First-principles data

| Compound | Space group | Case | Theory | Remark | Result |
|---|---|---|---|---|---|
| hcp Ti | - | interstitial oxygen diffusion | r2SCAN | - | migration barrier (in all three dimensions) 2.25 eV |
| zinc-blende InAs | F-43m | Ba on In's site | r2SCAN+rVV10 with HSE06 band edges | further charges may be stable | transition level above valence band (+1/0) 0.25 eV; transition level below conduction band (+1/0) 0.18 eV |